Relaxed structures from a DFT study of P on As's site at the As core of the Lomer edge dislocation in GaAs (F-43m)

They can include metastable forms and reference structures, such as a clean host or a free molecule. Learned potentials proposed many of the starting structures, and made any amorphous part.

The defect in the dipole's cell (As279Ga280P), relaxed in r2SCAN:
560
Lattice="19.9079 -20.1493 -2.0116 19.9108 20.1493 1.9971 0 0 16.0337" pbc="T T T"
Ga 19.947 -18.004 -0.007
As 22.041 -16.566 -0.008
As 18.071 -16.511 -0.008
Ga 24.431 -12.284 -0.009
Ga 20.438 -12.25 -0.008
Ga 16.543 -12.143 -0.006
Ga 12.63 -11.978 -0.004
As 26.511 -10.884 -0.01
As 18.53 -10.755 -0.007
As 22.452 -10.813 -0.009
As 10.615 -10.673 -0.004
As 14.637 -10.678 -0.006
Ga 8.633 -6.674 -0.003
Ga 12.597 -6.674 -0.005
Ga 16.497 -6.564 -0.006
Ga 20.367 -6.476 -0.008
Ga 24.377 -6.468 -0.01
Ga 28.469 -6.377 -0.01
Ga 32.582 -6.375 -0.011
As 10.614 -5.361 -0.004
As 6.727 -5.223 -0.003
As 14.503 -5.224 -0.005
As 18.354 -5.037 -0.007
As 22.318 -5.028 -0.008
As 26.357 -4.974 -0.01
As 34.688 -4.964 -0.005
As 30.525 -4.852 -0.01
Ga 9.398 -1.237 -0.004
Ga 11.833 -1.238 -0.004
Ga 5.552 -0.822 -0.002
Ga 15.678 -0.822 -0.007
Ga 1.539 -0.743 -0.001
Ga 19.692 -0.743 -0.008
Ga 23.728 -0.699 -0.01
Ga 37.321 -0.696 -0.014
Ga 27.819 -0.621 -0.011
Ga 33.226 -0.62 -0.013
As 19.546 -19.405 1.997
Ga 18.29 -15.096 1.997
Ga 22.256 -15.142 1.996
As 20.327 -13.673 1.996
As 24.345 -13.737 1.995
As 16.474 -13.52 1.998
Ga 18.529 -9.361 1.998
Ga 22.453 -9.367 1.995
Ga 26.5 -9.394 1.994
Ga 10.615 -9.33 2
Ga 14.626 -9.332 1.998
As 8.606 -8.016 2.001
As 12.624 -8.016 1.999
As 16.577 -7.933 1.998
As 20.469 -7.9 1.996
As 24.463 -7.929 1.994
As 28.511 -7.875 1.994
Ga 10.615 -4.029 2
Ga 6.845 -3.862 2.001
Ga 14.386 -3.863 1.999
Ga 18.16 -3.625 1.997
Ga 22.131 -3.596 1.996
Ga 26.222 -3.519 1.995
Ga 34.818 -3.502 2.001
Ga 30.528 -3.354 1.993
As 8.791 -2.511 2
As 12.439 -2.512 2
As 5.119 -2.214 2.002
As 16.111 -2.213 1.998
As 20.049 -2.148 1.996
As 24.06 -2.118 1.995
As 36.988 -2.115 1.991
As 28.226 -2.024 1.992
As 32.814 -1.997 2.006
Ga 8.181 1.91 2.002
Ga 13.051 1.91 1.999
Ga 4.051 2.098 2.004
Ga 17.181 2.098 1.997
Ga 21.195 2.144 1.997
Ga 25.134 2.202 1.997
Ga 35.922 2.208 1.992
Ga 28.805 2.678 1.997
As 10.616 3.107 2
As 6.238 3.467 2.002
As 14.994 3.467 1.999
As 19.1 3.583 1.997
As 23.072 3.635 1.997
As 26.778 3.925 1.999
As 34.266 3.919 2.001
As 30.536 4.274 1.999
Ga 8.6 7.718 2.001
Ga 12.634 7.718 2
Ga 16.711 7.866 1.998
Ga 20.703 7.9 1.997
Ga 24.598 8.006 1.995
Ga 28.511 8.172 1.993
As 10.617 9.243 2
As 14.63 9.266 1.999
As 18.688 9.337 1.998
As 22.611 9.395 1.995
As 26.503 9.471 1.994
Ga 24.644 13.586 1.995
Ga 16.76 13.688 2.002
Ga 20.773 13.674 1.997
As 18.822 15.124 1.998
As 22.786 15.112 1.996
Ga 32.248 2.65 2.051
Ga 19.947 -18.004 4.001
As 22.041 -16.566 4
As 18.071 -16.511 4.001
Ga 24.431 -12.284 3.999
Ga 20.438 -12.25 4.001
Ga 16.543 -12.143 4.002
Ga 12.63 -11.977 4.002
As 26.511 -10.884 3.998
As 18.53 -10.756 4.002
As 22.452 -10.813 3.999
As 10.615 -10.673 4.004
As 14.637 -10.678 4.003
Ga 8.633 -6.674 4.005
Ga 12.597 -6.674 4.003
Ga 16.497 -6.564 4.003
Ga 20.367 -6.476 4
Ga 24.377 -6.469 3.999
Ga 28.469 -6.377 3.998
Ga 32.579 -6.375 3.997
As 10.615 -5.361 4.004
As 6.727 -5.223 4.005
As 14.503 -5.224 4.003
As 18.355 -5.037 4.001
As 22.318 -5.028 4
As 26.357 -4.975 3.998
As 34.689 -4.97 3.996
As 30.524 -4.85 3.997
Ga 9.398 -1.237 4.004
Ga 11.833 -1.237 4.005
Ga 5.55 -0.822 4.007
Ga 15.68 -0.822 4.002
Ga 1.534 -0.742 4.008
Ga 19.697 -0.743 4.001
Ga 23.741 -0.699 4
Ga 37.31 -0.697 3.995
Ga 27.847 -0.621 3.998
Ga 33.174 -0.543 3.996
As 7.748 0.529 4.006
As 13.482 0.53 4.003
As 3.673 0.694 4.008
As 17.558 0.694 4.001
As 21.594 0.743 4
As 25.643 0.815 4
As 35.417 0.824 3.994
As 29.351 1.336 3.998
P 31.744 1.364 3.997
Ga 10.617 4.633 4.004
Ga 6.402 4.91 4.006
Ga 14.832 4.91 4.003
Ga 18.885 5.007 4.001
Ga 22.852 5.052 4
Ga 26.682 5.305 3.998
Ga 34.372 5.303 3.996
Ga 30.523 5.581 3.997
As 8.581 6.213 4.005
As 12.652 6.213 4.004
As 16.796 6.412 4.002
As 20.814 6.476 4.001
As 24.666 6.629 3.999
As 28.514 6.839 3.998
As 32.535 6.837 3.997
Ga 10.617 10.748 4.005
Ga 14.641 10.757 4.004
Ga 18.687 10.784 4.002
Ga 22.612 10.789 4
Ga 26.515 10.816 3.999
As 16.676 12.223 4.004
As 20.671 12.25 4.001
As 24.564 12.216 3.999
As 12.63 12.276 4.004
Ga 22.98 16.525 4.001
Ga 19.009 16.555 4.002
As 21.091 18.001 4.001
Ga 32.249 2.651 5.942
As 19.553 -19.404 6.005
Ga 18.289 -15.096 6.005
Ga 22.256 -15.142 6.004
As 20.326 -13.673 6.005
As 24.345 -13.738 6.003
As 16.469 -13.526 6.003
Ga 18.528 -9.362 6.006
Ga 22.453 -9.367 6.003
Ga 26.5 -9.394 6.002
Ga 10.615 -9.331 6.009
Ga 14.626 -9.333 6.007
As 8.606 -8.017 6.01
As 12.623 -8.016 6.008
As 16.577 -7.933 6.007
As 20.469 -7.901 6.005
As 24.463 -7.929 6.003
As 28.511 -7.875 6.001
Ga 10.615 -4.029 6.009
Ga 6.845 -3.863 6.009
Ga 14.386 -3.863 6.008
Ga 18.16 -3.625 6.005
Ga 22.13 -3.596 6.004
Ga 26.222 -3.519 6.001
Ga 34.819 -3.503 5.992
Ga 30.529 -3.355 6.002
As 8.791 -2.511 6.008
As 12.439 -2.512 6.009
As 5.119 -2.214 6.011
As 16.111 -2.213 6.006
As 20.049 -2.148 6.005
As 24.06 -2.119 6.004
As 36.988 -2.115 5.999
As 28.227 -2.024 6.004
As 32.815 -1.997 5.986
Ga 8.181 1.91 6.01
Ga 13.051 1.91 6.007
Ga 4.051 2.098 6.012
Ga 17.181 2.098 6.005
Ga 21.195 2.145 6.004
Ga 25.134 2.202 6.003
Ga 35.922 2.208 5.997
Ga 28.805 2.678 5.999
As 10.616 3.107 6.008
As 6.238 3.467 6.01
As 14.994 3.467 6.007
As 19.1 3.583 6.005
As 23.072 3.635 6.004
As 26.778 3.925 5.997
As 34.267 3.919 5.992
As 30.536 4.273 5.995
Ga 8.6 7.718 6.009
Ga 12.634 7.718 6.008
Ga 16.711 7.866 6.007
Ga 20.703 7.9 6.005
Ga 24.598 8.006 6.003
Ga 28.511 8.171 6.003
As 10.617 9.243 6.009
As 14.63 9.266 6.008
As 18.688 9.337 6.006
As 22.611 9.395 6.004
As 26.503 9.47 6.004
Ga 24.644 13.586 6.003
Ga 16.762 13.685 6.007
Ga 20.773 13.674 6.006
As 18.822 15.123 6.006
As 22.786 15.112 6.005
Ga 19.949 -18.004 8.009
As 22.043 -16.566 8.008
As 18.072 -16.513 8.009
Ga 20.438 -12.25 8.009
Ga 24.43 -12.284 8.007
Ga 16.541 -12.147 8.008
Ga 12.631 -11.979 8.012
As 26.51 -10.884 8.006
As 18.528 -10.758 8.009
As 22.452 -10.813 8.008
As 10.615 -10.675 8.012
As 14.637 -10.679 8.011
Ga 8.633 -6.675 8.014
Ga 12.597 -6.674 8.012
Ga 16.497 -6.564 8.011
Ga 20.366 -6.477 8.009
Ga 24.377 -6.468 8.007
Ga 28.469 -6.377 8.005
Ga 32.582 -6.375 8.004
As 10.614 -5.362 8.013
As 6.727 -5.224 8.014
As 14.503 -5.224 8.012
As 18.354 -5.037 8.009
As 22.317 -5.028 8.008
As 26.357 -4.974 8.006
As 34.688 -4.965 7.998
As 30.525 -4.852 8.004
Ga 9.398 -1.237 8.012
Ga 11.833 -1.238 8.013
Ga 5.552 -0.822 8.015
Ga 15.678 -0.822 8.01
Ga 1.539 -0.742 8.016
Ga 19.692 -0.743 8.009
Ga 23.728 -0.699 8.008
Ga 37.321 -0.696 8.003
Ga 27.819 -0.621 8.007
Ga 33.226 -0.62 8.006
As 7.749 0.529 8.014
As 13.481 0.53 8.011
As 3.676 0.694 8.016
As 17.555 0.695 8.009
As 21.586 0.744 8.009
As 25.623 0.815 8.009
As 35.427 0.818 8.001
As 29.284 1.342 8.005
As 31.77 1.347 7.984
Ga 10.617 4.633 8.013
Ga 6.402 4.91 8.014
Ga 14.832 4.91 8.011
Ga 18.886 5.007 8.009
Ga 22.853 5.052 8.008
Ga 26.685 5.3 8.003
Ga 34.363 5.296 7.997
Ga 30.533 5.572 8.003
As 8.581 6.213 8.013
As 12.652 6.213 8.012
As 16.796 6.412 8.011
As 20.815 6.476 8.009
As 24.669 6.626 8.005
As 28.521 6.831 8.003
As 32.537 6.838 8.004
Ga 10.617 10.748 8.013
Ga 14.641 10.757 8.011
Ga 18.687 10.784 8.01
Ga 22.612 10.789 8.008
Ga 26.515 10.816 8.008
As 16.676 12.223 8.011
As 20.671 12.25 8.009
As 24.564 12.216 8.008
As 12.63 12.276 8.012
Ga 22.981 16.524 8.009
Ga 19.009 16.555 8.01
As 21.091 18.001 8.009
As 19.554 -19.405 10.014
Ga 18.29 -15.097 10.014
Ga 22.257 -15.142 10.013
As 20.327 -13.674 10.013
As 24.345 -13.737 10.012
As 16.474 -13.521 10.015
Ga 18.527 -9.364 10.014
Ga 22.453 -9.367 10.012
Ga 26.5 -9.394 10.011
Ga 10.615 -9.333 10.017
Ga 14.626 -9.333 10.015
As 8.606 -8.017 10.018
As 12.623 -8.017 10.016
As 16.577 -7.933 10.015
As 20.468 -7.902 10.013
As 24.463 -7.929 10.011
As 28.511 -7.875 10.01
Ga 10.615 -4.029 10.017
Ga 6.845 -3.863 10.018
Ga 14.386 -3.863 10.016
Ga 18.16 -3.625 10.014
Ga 22.129 -3.597 10.012
Ga 26.22 -3.52 10.011
Ga 34.829 -3.518 10.008
Ga 30.526 -3.361 10.01
As 8.791 -2.511 10.017
As 12.439 -2.512 10.017
As 5.12 -2.214 10.019
As 16.11 -2.213 10.014
As 20.048 -2.148 10.014
As 24.058 -2.118 10.012
As 36.991 -2.117 10.007
As 28.223 -2.023 10.011
As 32.826 -2.022 10.01
Ga 8.182 1.91 10.019
Ga 13.05 1.91 10.015
Ga 4.053 2.098 10.02
Ga 17.18 2.098 10.014
Ga 21.192 2.145 10.013
Ga 25.129 2.205 10.013
Ga 35.923 2.205 10.006
Ga 28.793 2.68 10.01
Ga 32.26 2.679 10
As 10.616 3.107 10.017
As 6.239 3.468 10.019
As 14.993 3.467 10.015
As 19.098 3.584 10.014
As 23.068 3.636 10.013
As 26.771 3.93 10.01
As 34.281 3.931 10.007
As 30.526 4.275 10.009
Ga 8.6 7.718 10.018
Ga 12.634 7.718 10.016
Ga 16.711 7.866 10.015
Ga 20.703 7.9 10.013
Ga 24.599 8.005 10.01
Ga 28.513 8.166 10.008
As 10.617 9.243 10.017
As 14.63 9.266 10.016
As 18.689 9.337 10.014
As 22.612 9.394 10.011
As 26.506 9.467 10.01
Ga 24.645 13.585 10.012
Ga 16.76 13.687 10.013
Ga 20.773 13.674 10.014
As 18.823 15.123 10.014
As 22.786 15.111 10.013
Ga 19.949 -18.004 12.018
As 22.043 -16.566 12.017
As 18.072 -16.513 12.018
Ga 20.438 -12.25 12.017
Ga 24.43 -12.284 12.016
Ga 16.541 -12.147 12.022
Ga 12.631 -11.979 12.02
As 26.511 -10.884 12.015
As 18.528 -10.758 12.02
As 22.452 -10.812 12.016
As 10.615 -10.675 12.022
As 14.637 -10.679 12.02
Ga 8.633 -6.675 12.022
Ga 12.597 -6.674 12.02
Ga 16.497 -6.564 12.019
Ga 20.366 -6.477 12.017
Ga 24.377 -6.469 12.015
Ga 28.468 -6.378 12.014
Ga 32.582 -6.377 12.014
As 10.615 -5.362 12.021
As 6.727 -5.224 12.022
As 14.503 -5.224 12.02
As 18.354 -5.038 12.018
As 22.317 -5.029 12.016
As 26.356 -4.975 12.015
As 34.693 -4.973 12.013
As 30.525 -4.854 12.014
Ga 9.398 -1.237 12.021
Ga 11.833 -1.238 12.021
Ga 5.553 -0.822 12.024
Ga 15.678 -0.822 12.019
Ga 1.54 -0.743 12.025
Ga 19.691 -0.743 12.018
Ga 23.727 -0.699 12.016
Ga 37.323 -0.698 12.012
Ga 27.819 -0.621 12.015
Ga 33.231 -0.619 12.013
As 7.749 0.53 12.023
As 13.481 0.53 12.02
As 3.676 0.695 12.025
As 17.554 0.695 12.018
As 21.586 0.744 12.017
As 25.622 0.816 12.017
As 35.429 0.818 12.011
As 29.283 1.343 12.014
As 31.771 1.346 12.014
Ga 10.617 4.633 12.021
Ga 6.402 4.91 12.023
Ga 14.831 4.91 12.02
Ga 18.884 5.008 12.018
Ga 22.851 5.053 12.017
Ga 26.681 5.304 12.015
Ga 34.371 5.304 12.013
Ga 30.527 5.575 12.014
As 8.581 6.214 12.022
As 12.652 6.214 12.021
As 16.795 6.412 12.019
As 20.813 6.477 12.018
As 24.666 6.629 12.016
As 28.518 6.834 12.015
As 32.535 6.836 12.013
Ga 10.617 10.748 12.021
Ga 14.642 10.757 12.02
Ga 18.687 10.784 12.018
Ga 22.613 10.788 12.016
Ga 26.517 10.813 12.016
As 16.676 12.224 12.018
As 20.672 12.249 12.018
As 24.566 12.214 12.016
As 12.63 12.276 12.02
Ga 22.982 16.524 12.017
Ga 19.011 16.554 12.019
As 21.093 18.001 12.018
As 19.553 -19.404 14.022
Ga 18.289 -15.096 14.022
Ga 22.256 -15.142 14.021
As 20.327 -13.673 14.021
As 24.345 -13.737 14.02
As 16.469 -13.526 14.027
Ga 18.528 -9.361 14.023
Ga 22.453 -9.367 14.02
Ga 26.5 -9.394 14.019
Ga 10.615 -9.331 14.025
Ga 14.626 -9.333 14.024
As 8.606 -8.016 14.026
As 12.623 -8.016 14.024
As 16.577 -7.933 14.023
As 20.469 -7.9 14.021
As 24.463 -7.929 14.02
As 28.511 -7.875 14.019
Ga 10.615 -4.029 14.025
Ga 6.845 -3.863 14.026
Ga 14.386 -3.863 14.024
Ga 18.16 -3.625 14.022
Ga 22.129 -3.597 14.02
Ga 26.22 -3.52 14.019
Ga 34.829 -3.518 14.018
Ga 30.525 -3.361 14.018
As 8.791 -2.511 14.025
As 12.439 -2.512 14.025
As 5.12 -2.214 14.028
As 16.11 -2.214 14.023
As 20.048 -2.148 14.022
As 24.058 -2.119 14.02
As 36.991 -2.117 14.016
As 28.223 -2.023 14.019
As 32.826 -2.022 14.017
Ga 8.182 1.91 14.027
Ga 13.05 1.91 14.024
Ga 4.053 2.098 14.029
Ga 17.18 2.098 14.022
Ga 21.192 2.145 14.021
Ga 25.129 2.205 14.021
Ga 35.923 2.205 14.017
Ga 28.793 2.679 14.019
Ga 32.26 2.68 14.028
As 10.616 3.107 14.025
As 6.239 3.468 14.027
As 14.993 3.467 14.024
As 19.098 3.584 14.022
As 23.068 3.636 14.021
As 26.771 3.93 14.02
As 34.281 3.931 14.019
As 30.526 4.276 14.019
Ga 8.6 7.719 14.026
Ga 12.634 7.719 14.025
Ga 16.711 7.866 14.024
Ga 20.702 7.901 14.022
Ga 24.599 8.005 14.021
Ga 28.513 8.166 14.021
As 10.617 9.244 14.026
As 14.631 9.267 14.024
As 18.688 9.339 14.023
As 22.612 9.394 14.021
As 26.506 9.467 14.021
Ga 24.645 13.585 14.019
Ga 16.764 13.682 14.024
Ga 20.774 13.674 14.022
As 18.823 15.123 14.023
As 22.787 15.111 14.021
As 7.749 0.529 16.031
As 13.481 0.53 16.028
As 3.676 0.694 16.033
As 17.555 0.695 16.026
As 21.586 0.744 16.025
As 25.623 0.815 16.025
As 35.426 0.818 16.021
As 29.284 1.342 16.025
As 31.77 1.347 16.043
Ga 10.617 4.633 16.03
Ga 6.402 4.91 16.031
Ga 14.832 4.91 16.028
Ga 18.886 5.008 16.027
Ga 22.853 5.052 16.026
Ga 26.685 5.3 16.027
Ga 34.364 5.296 16.029
Ga 30.532 5.572 16.025
As 8.581 6.214 16.03
As 12.652 6.214 16.029
As 16.796 6.412 16.028
As 20.815 6.476 16.026
As 24.669 6.626 16.026
As 28.521 6.831 16.027
As 32.537 6.838 16.023
Ga 10.617 10.748 16.03
Ga 14.642 10.757 16.029
Ga 18.686 10.785 16.029
Ga 22.612 10.789 16.025
Ga 26.515 10.816 16.023
As 16.676 12.225 16.031
As 24.564 12.216 16.024
As 12.63 12.276 16.03
As 20.671 12.25 16.027
Ga 22.982 16.524 16.026
Ga 19.011 16.554 16.027
As 21.093 18.001 16.026
